Calculated properties

With r²SCAN, we obtain for mode I cleavage on (-111) in Ga2O3 (space group C2/m, monoclinic) (β-gallia structure, a > c > b, β = 104°, cleavage between two adjacent oxygen planes separated by 0.30 Å) (remark: on a k-mesh that may miss the band edges) a calculated band-gap energy at an unrelaxed cleavage opening of 1.4 Å of 1.35 eV, a calculated band-gap energy at an unrelaxed cleavage opening of 1.9 Å of 1.16 eV, a calculated band-gap energy at an unrelaxed cleavage opening of 2.6 Å of 1.11 eV and a calculated band-gap energy at an unrelaxed cleavage opening of 3.6 Å of 1.14 eV.

With a collision-limit estimate on r2SCAN-D4//PBE0-D3(BJ), we obtain for the gas-phase reaction Al(allyl)Cl2 → AlCl2 + allyl (remark: not checked against measurements) an upper-bound log10 k(p→∞) at 200 °C, with k in s⁻¹ of -9.1, an upper-bound log10 k(p→∞) at 300 °C, with k in s⁻¹ of -4.3 and an upper-bound log10 k(p→∞) at 400 °C, with k in s⁻¹ of -0.9.

With rev-vdW-DF2, we obtain for CF_ads on copper (111) a nearest-neighbour C_ads–Cu_surf distance of 1.92 Å and a carbon–fluorine bond length in the adsorbate of 1.33 Å.

With RPBE-D3//r2SCAN+rVV10, we obtain for NF3 adsorbed on the clean, buckled-dimer Ge(100)-p(2×2) surface (not dissociated, surface concentration 0.78E14 cm-2) (remark: the same calculation in r2SCAN+rVV10 missed its lab check; at best metastable, as a reacted form is lower in r2SCAN+rVV10) an energy of adsorption, negative when adsorption is favorable of -0.05 eV.

With DD-r2SCAN, we obtain for a substitutional arsenic dopant in C (space group Fd-3m, cubic) (most stable geometry for each charge state) a lowest principal elastic dipole moment at charge 0 (positive sign: defect expands the lattice) of 25.9 eV, an intermediate principal elastic dipole component, charge 0 (sign convention: positive = expansive) of 38.5 eV and a largest eigenvalue of the defect force-dipole tensor at charge 0 (positive when the defect expands the lattice) of 38.5 eV.

Calculations on the reaction Ru(tmm)(CO)3 → Ru(tmm)(CO)2* + CO (Ru(tmm)(CO)3 = tricarbonyl(trimethylenemethane)ruthenium) at a full inhibitor layer of acetylacetone (enol) (bound by Hacac + OH* → C5H7O2* + H2O; 3.0 per nm²) on hydroxylated monoclinic ZrO2(-111), with 4.5 bridging OH per nm² (1.33 nm² cell, gas at 10 Pa) with transition-state theory on rev-vdW-DF2//r2SCAN+rVV10 (remark: not checked against measurements; from a constrained structure, not a true saddle; with estimated vibrations) yield a log10 of the surface reaction rate constant relative to the adsorbed state, k in s⁻¹, T = 250 °C of -26.8.

Calculations on MoF6 adsorbed on a full inhibitor layer of butylphosphonic acid (bound by BuPO3H2 → PC4H10O3* + ½ H2; 5.6 per nm²), less one molecule per cell, on pristine (100) surface of TiN (1.78 nm² periodic slab model) with transition-state theory on optB88-vdW//r2SCAN+rVV10 (remark: not checked against measurements; it binds more strongly between the inhibitors; the adsorbed precursor is ionized, so this holds only at about one per cell; with estimated vibrations) yield an activation energy for molecular desorption from the Arrhenius equation at 400 °C of 1.41 eV, a log10 of the rate coefficient for molecular desorption in s⁻¹ at 250 °C of 1.7, a log10 of the rate coefficient for molecular desorption in s⁻¹ at 400 °C of 4.8 and a log10 of the rate coefficient for molecular desorption in s⁻¹ at 550 °C of 6.7.

Calculations on pseudomorphic gold on ruthenium (0001) with PBEsol (remark: the same calculation in r2SCAN+rVV10 missed its lab check on wetting) yield an incremental formation energy per atom of layer 1 vs. unstrained bulk metal (negative values indicate wetting) of -0.45 eV, a ΔEf (ML 2) per atom vs. unstrained bulk metal of 0.04 eV, a ΔEf (ML 3) per atom vs. unstrained bulk metal of 0.14 eV, a change in surface free energy from the first ML at 0 K, with the metal chemical potential set to the bulk metal of -1.16 J/m2, an Eb(1 ML) = (E_slab + N E_atom − EML/slab)/N of 4.19 eV and an overlayer-to-subsurface energy difference per atom, E_sub − E_surf, for the first ML capped by one substrate layer of 1.52 eV.

With r2SCAN+rVV10, we obtain for a Mo atom (in Cl4Mo; bonded to 4 Cl, and to O of the surface) of the adsorbed product of the step O-H* + MoCl5 → O-MoCl4* + HCl on α-cristobalite SiO2(101) with 4.9 single silanols per nm² (coverage 0.61 per nm²) (remark: the product may have lower forms) a smallest bond length d(Mo–Cl) of 2.25 Å, a distance from Mo to its farthest bonded Cl neighbor of 2.39 Å, an adsorbate–surface Mo–O bond length of 1.79 Å and a height above the topmost non-hydrogen atom of the adsorbate-free surface of 1.4 Å.

With LAK on r2SCAN geometries, we obtain for a Ga atom (bonded to 4 O; to 5 O without the defect; 2.50 Å from the defect) at an O vacancy holding one H (charge +1; as H on metal; the missing O was bonded to 1 In, 2 Ga and 1 Zn; nearest metals Ga at 1.8 Å, In at 2.0 Å, Ga at 2.5 Å, Zn at 2.6 Å and Ga at 3.7 Å) in amorphous In-Ga-Zn oxide (In:Ga:Zn = 1:2:1) (remark: such values missed their lab check; a learned potential made the glass) a quadrupole interaction constant C_Q of the ⁷¹Ga nucleus of -24.1 MHz.

Calculations on w-AlN:Lu with Lu at 33.3% of cation sites ((0001) growth plane, 0% biaxial strain, disorder represented by a single quasi-random Al32Lu16N48 supercell) with r2SCAN+rVV10 yield an effective coordination number (ECN) of Al of 3.9, a mean bond distance of Al to its bonded neighbours of 1.917 Å, an effective coordination number (ECN) of Lu of 4.0, a mean bond distance of Lu to its bonded neighbours of 2.165 Å, an effective coordination number (ECN) of N of 3.6 and a mean bond distance of N to its bonded neighbours of 1.962 Å.

Calculations on interstitial H (charge 0; as H on metal; nearest metals Zn at 1.7 Å, Ga at 2.4 Å, In at 2.7 Å, Zn at 2.8 Å and Ga at 2.9 Å) in amorphous InGaZnO4 with HSE06 on r2SCAN geometries (remark: not checked against measurements; a learned potential made the glass; the structure isn't a minimum in HSE06; this form is never the stable one in HSE06) yield a standard deviation of the complete electron paramagnetic resonance line shape from hyperfine coupling to indium, gallium and hydrogen nuclei of 17.0 mT, a square root of the second central moment of the full EPR spectrum due to In, Ga and H hyperfine interactions without the nucleus contributing most of 6.3 mT and a PR_spin (fraction of cell, ≈170 atoms) of 0.033.

Calculations on ZnO (P63mc) with Sb on 1.39% of the Zn sites (5.9×10²⁰ cm⁻³) (periodic array of neutral dopants, at the undoped r2SCAN lattice, site symmetry 3m, no spin-orbit coupling) with TASK on r2SCAN geometries (remark: the same calculation in HSE06 missed its lab check; another form is close in energy, and other methods may prefer it) yield a Fermi energy EF above the valence-band maximum (VBM) of 2.910 eV, an increase in the optical gap ΔEg,opt of 0.937 eV, an electron optical effective mass of 0.432 m_0 and a bare free-carrier plasmon energy of 1.37 eV.

With r2SCAN ΔSCF on r2SCAN+rVV10 geometries, we obtain for a Hf atom (bonded to 4 I, and to O of the surface) of intact adsorbed HfI4 on Si(100)-(2×1), with one OH and one H on each dimer, and every OH on the same side of the row (coverage 0.85 per nm²) (remark: not checked against measurements; less sure for a transition metal in a compound) a Hf 4f7/2 BE shift, initial-state part (reference: Hf bonded to 4 I in gas-phase HfI4) of -0.55 eV.

With r2SCAN+rVV10, we obtain for an N atom (bonded to 2 C and Si, and to W of the surface) of intact adsorbed SiMe3(NMe2) on clean W(110) surface (at a coverage of 0.88/nm²) an internuclear distance of the nitrogen-carbon bond of 1.48 Å, an internuclear distance of the nitrogen-silicon bond of 1.83 Å, an adsorbate–surface N–W bond length of 2.41 Å and a height above the topmost non-hydrogen atom of the adsorbate-free surface of 2.5 Å.

With LAK on r2SCAN geometries, we obtain for a Zn atom (bonded to 4 O; 3.81 Å from the defect) at an O vacancy (charge 0; the missing O was bonded to 1 In, 2 Ga and 1 Zn; nearest metals In at 1.7 Å, Ga at 2.0 Å, Zn at 2.1 Å, Ga at 2.2 Å and In at 3.7 Å) in amorphous phase of In-Ga-Zn-O with 3:1:2 cation stoichiometry (remark: such values missed their lab check; a learned potential made the glass; it may ionize in a larger cell) a ⁶⁷Zn quadrupole coupling constant (C_Q) of 11.3 MHz.

Calculations on tantalum diffusion via vacancies in Ti5Si3 (space group P63/mcm, hexagonal) (substitutional on the Ti site, paired with V_Ti) with PBEsol on r2SCAN geometries (remark: the same calculation in r2SCAN missed its lab check) yield an activation energy for diffusion with a frozen-in vacancy concentration of 3.08 eV.

Calculations on a surface O atom (bonded to 3 In; level with the surface's top heavy atom; one of 3 alike) of clean In2O3(111) (bixbyite, space group Ia-3) with PBEsol ΔSCF on r2SCAN+rVV10 geometries yield an O 1s BE (vs. E_vac, one-point calibration to experiment) of 534.39 eV and a XPS chemical shift of O 1s from the substrate component of -0.72 eV.

Calculations on a free pair of neutral selenium and rubidium atoms (lowest-lying state found, measured from the free-atom dissociation limit) with scalar-relativistic CCSD(T) (remark: not checked against measurements) yield an interatomic potential energy U(r) at r = 0.8 Å of 385.2 eV, an interatomic potential energy U(r) at r = 0.9 Å of 248.8 eV, an interatomic potential energy U(r) at r = 1 Å of 166.3 eV, an interatomic potential energy U(r) at r = 1.1 Å of 112.1 eV, an interatomic potential energy U(r) at r = 1.2 Å of 75.71 eV and an interatomic potential energy U(r) at r = 1.3 Å of 51.18 eV.

Calculations on Ti on Hf's site in HfO2 (space group Pca21) (net spin 1 μB at charge +1 and 0 μB at charge 0) with r²SCAN (remark: the same atoms are lower as another defect; one charge would lose its carrier to a band; from an extrapolated curve; such barriers missed their lab check, and real ones can be far lower) yield a classical hole capture barrier at charge 0 from the configuration coordinate diagram of 0.29 eV and an Eb (Marcus), hole capture, q = 0 of 0.30 eV.

With HSE06 ΔSCF on r2SCAN geometries, we obtain for N on O's site next to a vacancy of O in rutile GeO2 (space group P42/mnm) (charge -1, atom: Ge with 1 N at 1.80 Å and 4 O at 1.82 to 1.90 Å, 1.8 Å from the defect) (remark: such values missed their lab check) a Ge 2p binding energy shift with respect to the pristine bulk of -0.73 eV.

With LAK on r2SCAN geometries, we obtain for an In atom (bonded to 6 O; 3.88 Å from the defect) at an O vacancy (charge +2; the missing O was bonded to 4 In; nearest metals In at 2.3 Å, In at 2.3 Å, In at 2.5 Å, In at 2.6 Å and Ga at 3.7 Å) in amorphous phase of In-Ga-Zn-O with 4:1:1 cation stoichiometry (remark: such values missed their lab check, which had only other elements; a learned potential made the glass) a ¹¹⁵In NQCC (C_Q) of 269 MHz.

With r2SCAN+rVV10, we obtain for Hf-doped zinc-blende Al0.75Sc0.25N (18.8% of cation sites) with 6.25% compensating cation vacancies (relaxed lattice parameters and positions (zero stress), one Al24Sc12Hf9N48 SQS, no configurational averaging) an effective coordination number (ECN) of Al of 4.0, a mean bond distance of Al to its bonded neighbours of 1.908 Å, an effective coordination number (ECN) of Sc of 4.1, a mean bond distance of Sc to its bonded neighbours of 2.109 Å, an effective coordination number (ECN) of Hf of 4.0 and a mean bond distance of Hf to its bonded neighbours of 2.047 Å.

With r2SCAN+rVV10, we obtain for a freestanding (101)-oriented tetragonal HfO2 (P42/nmc) thin film with a thickness of 6 cation layers (indexed on a 3.6 × 3.6 × 5.2 Å cell, bare, doped with 1 La for Hf and 1 interstitial H per 45 Å² cell, dopants in the second cation layer) (remark: this method missed its lab check; the doped film is only metastable; the doped film is only metastable with the dopants in the middle) a relative energy of La at this site vs. the film center (negative if more stable here) of -0.840 eV per La.

Calculations on a 6-atom Pt cluster on the bare (001) surface of tetragonal, β-Mo2N-type W2N (most favorable adsorption geometry found, cluster unreacted with the surface) with PBEsol (remark: the same calculation in r2SCAN+rVV10 missed its lab check; rests on an intact structure that is metastable against reacting with the surface; the surface is metastable, as it has a lower form) yield an energy per atom to break the cluster up completely into isolated adatoms on the surface of -0.06 eV, an energy required to detach a single atom from the cluster onto the bare surface as an isolated adatom of -0.01 eV, an E_form per atom (vs. bulk metal) of -0.37 eV, a splitting energy into 4-atom + 2-atom adsorbed clusters of 1.72 eV and a splitting energy into 3-atom + 3-atom adsorbed clusters of 1.35 eV.

With ωB97M-V//r2SCAN+rVV10, we obtain for the reaction O-H* + Zr(NMe2)4 → O-Zr(NMe2)3* + HNMe2 (first ligand exchange) on amorphous Ta2O5 with 4.7 OH per nm² (1.27 nm² cell) (remark: not checked against measurements; one patch of a glass that a learned potential made; other bonds change too) an energy change on going from the separated reactants to the separated products of -1.74 eV and a desorption energy of the gaseous product of 0.47 eV.

With r2SCAN+rVV10, we obtain for cubic zinc-blende GaN with 4.17% of the cations substituted by Mg and 4.17% by Hf (relaxed lattice parameters and positions (zero stress), one Ga44Mg2Hf2N48 SQS, no configurational averaging) (remark: not checked against measurements) a unit-cell edge length a of 4.516 Å.

Calculations on rocksalt-structured AlN with 25% of its cation sites taken by Zn and 12.5% by Ta (relaxed lattice parameters and positions (zero stress), one Al30Zn12Ta6N48 SQS, no configurational averaging) with r²SCAN (remark: the same calculation in r2SCAN+rVV10 missed its lab check) yield a total energy difference with respect to the wurtzite phase of 352.3 meV per formula unit.

With ωB97M-V/SMD//B3LYP-D4, we obtain for the reaction H2O + SiF(OH)2(OSiH3) → SiH3(OH) + SiF(OH)3 in aqueous solution (non-ionized species at 1 mol·L⁻¹ in pure water, solvent not modeled explicitly) (remark: checked against only a few measurements) a free-energy change ΔG from reactants to products at 25 °C of 3.5 kJ mol⁻¹ and an electronic energy of reaction of 18.3 kJ mol⁻¹.

Calculations on a free pair of neutral nitrogen and ruthenium atoms (lowest-lying state found, measured from the free-atom dissociation limit) with scalar-relativistic r2SCAN (remark: not checked against measurements) yield an interatomic potential energy U(r) at r = 0.45 Å of 846.6 eV, an interatomic potential energy U(r) at r = 0.5 Å of 628.5 eV, an interatomic potential energy U(r) at r = 0.6 Å of 351.6 eV, an interatomic potential energy U(r) at r = 0.7 Å of 191.5 eV, an interatomic potential energy U(r) at r = 0.8 Å of 102.6 eV and an interatomic potential energy U(r) at r = 0.9 Å of 54.07 eV.

With rev-vdW-DF2, we obtain for the reaction BH2* → BH* + H* on Ni(111) a stretched B-H bond length in the TS geometry (bond breaking) of 1.54 Å, a magnitude of the imaginary frequency at the transition state in the rigid-slab approximation of 386 cm⁻¹, a Bader charge on the adsorbate in the transition state (net) of -0.06 e and a ZPE correction to Ea,fwd of -0.08 eV.

With LDA, we obtain for polar orthorhombic HfO2 (space group 29) with a cation-site Ti fraction of 25% (mechanically free, single SQS configuration Hf24Ti8O64, uniform polarization flip, spacer layers turn polar and polar layers turn into spacers) (remark: not checked against measurements) a ferroelectric switching barrier of 61.5 meV per formula unit, an E_reversed − E_initial (dopants fixed in place) of -1.4 meV per formula unit and a half the switched polarization along c of 59.4 μC/cm2.